Q: What does PBEsol+DMFT give for the (11-20) surface of MgYNi2Ga2 [P-3m1] (4.2 Å film)?
A: The maximum long-time d-shell magnetic moment in the paramagnetic phase is 0.040 Bohr magnetons, the largest instantaneous d-electron local moment is 0.951 Bohr magnetons and the QP mass enhancement is 1.101.

Task: estimate the PBEsol+DMFT result for Zr2VCN2 [#156].
Answer: maximum long-time d-shell magnetic moment in the paramagnetic phase 0.361 Bohr magnetons and largest instantaneous d-electron local moment 1.830 Bohr magnetons

Q: What does PBEsol+DMFT give for IrCo2 [C2/m]?
A: The maximum long-time d-shell magnetic moment in the paramagnetic phase is 0.759 Bohr magnetons, the largest instantaneous d-electron local moment is 1.640 Bohr magnetons and the QP mass enhancement is 2.063.

Task: estimate the PBEsol+DMFT result for Sc3NiAl5 [#189].
Answer: maximum long-time d-shell magnetic moment in the paramagnetic phase 0.005 Bohr magnetons, largest instantaneous d-electron local moment 0.987 Bohr magnetons and QP mass enhancement 1.024

Task: estimate the PBEsol+DMFT result for a (0001) slab of RhCo3 [#194] (8.1 Å thick).
Answer: maximum long-time d-shell magnetic moment in the paramagnetic phase 1.102 Bohr magnetons, largest instantaneous d-electron local moment 1.746 Bohr magnetons and QP mass enhancement 2.497

Q: What does PBEsol+DMFT give for the (001) surface of SrRuPb2O6 [P21/c] (16.6 Å film)?
A: The maximum long-time d-shell magnetic moment in the paramagnetic phase is 1.420 Bohr magnetons and the largest instantaneous d-electron local moment is 2.073 Bohr magnetons.

Q: What does PBEsol+DMFT give for NbW3 [#71]?
A: The maximum long-time d-shell magnetic moment in the paramagnetic phase is 0.000 Bohr magnetons, the largest instantaneous d-electron local moment is 1.693 Bohr magnetons and the QP mass enhancement is 1.015.

Task: estimate the PBEsol+DMFT result for a neutral O interstitial in CaInVF6 [P312] (27-atom cell).
Answer: maximum long-time d-shell magnetic moment in the paramagnetic phase 1.958 Bohr magnetons and largest instantaneous d-electron local moment 2.105 Bohr magnetons

Task: estimate the PBEsol+DMFT result for a substitutional Zr impurity at the Hf site (Zr_Hf) in Co2HfSi2 [#139] (1/5 substitution).
Answer: maximum long-time d-shell magnetic moment in the paramagnetic phase 0.128 Bohr magnetons and largest instantaneous d-electron local moment 1.349 Bohr magnetons

Q: What does PBEsol+DMFT give for a neutral vacant S site (Va_S) in NiCr2S4 [#227] (28-site supercell)?
A: The maximum long-time d-shell magnetic moment in the paramagnetic phase is 2.848 Bohr magnetons and the largest instantaneous d-electron local moment is 3.165 Bohr magnetons.

Task: estimate the PBEsol+DMFT result for Ta8VCrC8 [P4/m].
Answer: maximum long-time d-shell magnetic moment in the paramagnetic phase 1.454 Bohr magnetons, largest instantaneous d-electron local moment 2.397 Bohr magnetons and QP mass enhancement 1.771

Task: estimate the PBEsol+DMFT result for Fe3Pt4Ni2 [C2/m].
Answer: maximum long-time d-shell magnetic moment in the paramagnetic phase 2.730 Bohr magnetons and largest instantaneous d-electron local moment 2.911 Bohr magnetons

Task: estimate the PBEsol+DMFT result for Mn2FeInN [#123].
Answer: maximum long-time d-shell magnetic moment in the paramagnetic phase 3.080 Bohr magnetons and largest instantaneous d-electron local moment 3.352 Bohr magnetons

Task: estimate the PBEsol+DMFT result for VPt14Ni [#123].
Answer: maximum long-time d-shell magnetic moment in the paramagnetic phase 0.435 Bohr magnetons and largest instantaneous d-electron local moment 1.911 Bohr magnetons

Task: estimate the PBEsol+DMFT result for a 2D sheet of NiS2.
Answer: maximum long-time d-shell magnetic moment in the paramagnetic phase 0.019 Bohr magnetons and largest instantaneous d-electron local moment 0.954 Bohr magnetons

Q: What does PBEsol+DMFT give for Zr3VN4 [#166]?
A: The maximum long-time d-shell magnetic moment in the paramagnetic phase is 1.862 Bohr magnetons and the largest instantaneous d-electron local moment is 2.387 Bohr magnetons.

Q: What does PBEsol+DMFT give for a neutral Fe-on-Nb antisite in NbFeRh6 [P4/mmm] (32-atom cell)?
A: The maximum long-time d-shell magnetic moment in the paramagnetic phase is 2.749 Bohr magnetons and the largest instantaneous d-electron local moment is 2.950 Bohr magnetons.

Q: What does PBEsol+DMFT give for a slab model of the (100) surface of BaMnCoP2 (~8 Å thick)?
A: The maximum long-time d-shell magnetic moment in the paramagnetic phase is 3.017 Bohr magnetons and the largest instantaneous d-electron local moment is 3.258 Bohr magnetons.

Task: estimate the PBEsol+DMFT result for CaRhSb2 [#160].
Answer: maximum long-time d-shell magnetic moment in the paramagnetic phase 0.024 Bohr magnetons, largest instantaneous d-electron local moment 1.114 Bohr magnetons and QP mass enhancement 1.025

Q: What does PBEsol+DMFT give for a (001) slab of TiNi2Cu [#59] (4.4 Å thick)?
A: The maximum long-time d-shell magnetic moment in the paramagnetic phase is 0.170 Bohr magnetons, the largest instantaneous d-electron local moment is 1.648 Bohr magnetons and the QP mass enhancement is 1.221.

Task: estimate the PBEsol+DMFT result for FePt3Ni8 [#10].
Answer: maximum long-time d-shell magnetic moment in the paramagnetic phase 2.706 Bohr magnetons and largest instantaneous d-electron local moment 2.898 Bohr magnetons

Task: estimate the PBEsol+DMFT result for Ba2ZrRuO6 [#225].
Answer: maximum long-time d-shell magnetic moment in the paramagnetic phase 1.689 Bohr magnetons and largest instantaneous d-electron local moment 2.049 Bohr magnetons

Q: What does PBEsol+DMFT give for a (10-11) slab of Rh4Co [#166] (9.2 Å thick)?
A: The maximum long-time d-shell magnetic moment in the paramagnetic phase is 1.107 Bohr magnetons, the largest instantaneous d-electron local moment is 1.770 Bohr magnetons and the QP mass enhancement is 1.786.

Q: What does PBEsol+DMFT give for Ni2H [P-3m1]?
A: The maximum long-time d-shell magnetic moment in the paramagnetic phase is 0.203 Bohr magnetons and the largest instantaneous d-electron local moment is 1.013 Bohr magnetons.

Task: estimate the PBEsol+DMFT result for a (0001) slab of Ba3CrN3 [#176] (8.1 Å thick).
Answer: maximum long-time d-shell magnetic moment in the paramagnetic phase 0.156 Bohr magnetons, largest instantaneous d-electron local moment 1.677 Bohr magnetons and QP mass enhancement 1.024

Task: estimate the PBEsol+DMFT result for a substitutional Mg impurity at the Mn site (Mg_Mn) in Mn3Fe2Si3 [#193] (1/12 substitution).
Answer: maximum long-time d-shell magnetic moment in the paramagnetic phase 2.382 Bohr magnetons and largest instantaneous d-electron local moment 2.875 Bohr magnetons

Task: estimate the PBEsol+DMFT result for CoAgSb2 [#164].
Answer: maximum long-time d-shell magnetic moment in the paramagnetic phase 0.200 Bohr magnetons, largest instantaneous d-electron local moment 1.336 Bohr magnetons and QP mass enhancement 1.277

Task: estimate the PBEsol+DMFT result for the (010) surface of TiTa2Se4 [C2/m] (8.5 Å film).
Answer: maximum long-time d-shell magnetic moment in the paramagnetic phase 1.157 Bohr magnetons, largest instantaneous d-electron local moment 1.799 Bohr magnetons and QP mass enhancement 1.747

Task: estimate the PBEsol+DMFT result for Mo substituting for Bi in Y3Bi2S [P-3m1] (1 in 8).
Answer: maximum long-time d-shell magnetic moment in the paramagnetic phase 0.360 Bohr magnetons and largest instantaneous d-electron local moment 1.733 Bohr magnetons

Task: estimate the PBEsol+DMFT result for Pt6NbAl8 [#162] (far configuration).
Answer: maximum long-time d-shell magnetic moment in the paramagnetic phase 0.233 Bohr magnetons and largest instantaneous d-electron local moment 1.705 Bohr magnetons

Q: What does PBEsol+DMFT give for a substitutional Ti impurity at the Ag site (Ti_Ag) in chalcopyrite AgAlTe2 (1/8 substitution)?
A: The maximum long-time d-shell magnetic moment in the paramagnetic phase is 2.719 Bohr magnetons and the largest instantaneous d-electron local moment is 2.849 Bohr magnetons.

Q: What does PBEsol+DMFT give for Co3AuN [#221]?
A: The maximum long-time d-shell magnetic moment in the paramagnetic phase is 0.998 Bohr magnetons and the largest instantaneous d-electron local moment is 1.653 Bohr magnetons.